crystal & symmetry & method & ΔE_f [eV per atom] & experiment \\
\hline
K₃Re₂NCl₁₀ & I4/mmm & r²SCAN+rVV10 & -1.46 & - \\
Rh₅Pt & P4/mmm & r2SCAN & -0.01 & - \\
ScNbCu & P4/nmm & r2SCAN & -0.06 & - \\
Sc₆NbAl₃ & P2₁/m & r2SCAN & -0.25 & - \\
Ba4SrCa3 & Pmn21 & r2SCAN & -0.02 & - \\
BaMg₂GeSi & I4mm & r2SCAN & -0.48 & - \\
ordered Hf₀.₇Zr₀.₃ & Immm & r2SCAN & 0.05 & - \\
Mg2SnS4 & P4122 & r2SCAN & -1.16 & - \\
CsTlGa2Br8 & R-3 & r²SCAN+rVV10 & -1.20 & - \\
Rb₂Sc₂US₆ & C2/m & r²SCAN+rVV10 & -1.97 & - \\
BaNi9P5 & P63/mmc & r2SCAN & -0.72 & - \\
Li₂CuO₂F & C2/m & r2SCAN & -1.88 & - \\
BaMo6Te6 & P-6 & r²SCAN+rVV10 & -0.56 & - \\
Dy₂Ir₃Ge₅ & Ibam & r2SCAN & -0.79 & - \\
WRuP & Pnma & r2SCAN & -0.36 & - \\
Li₂MnHfS₄ & P2/m & r2SCAN & -1.55 & - \\
C₁₂H₈O₁₀P₂W₂ & P1̄ & r²SCAN+rVV10 & -0.54 & - \\
CoNiRh₂ & P4/mmm & r2SCAN & 0.00 & - \\
Gd(NO₃)₃·6H₂O & P1̄ & r²SCAN+rVV10 & -1.09 & formation enthalpy = -3038 kJ/mol for Gd(NO3)3(H2O)6, or -1.016 eV/atom (triclinic) \\
Ta₃Nb₄V & P4/mmm & r2SCAN & 0.01 & - \\
Ag3WCl8 & C222 & r²SCAN+U+rVV10 & -0.73 & - \\
C13H14FIN2 & P-1 & r²SCAN+rVV10 & -0.09 & - \\
Mg₃PdAu & Cmcm & r2SCAN & -0.56 & - \\
La5PdSe8 & I-4 & r²SCAN+rVV10 & -2.05 & - \\